hafnium zirconate (HfZrO4) in Pc, No. 7, pair made of Ga substituting for Hf and Ti substituting for Hf, ordered arrangement of the alloy atoms / r2SCAN / transition level above valence band (0/-1) 0.31 eV / transition level above valence band (-1/-2) 3.52 eV / transition level above valence band (-2/-3) 4.33 eV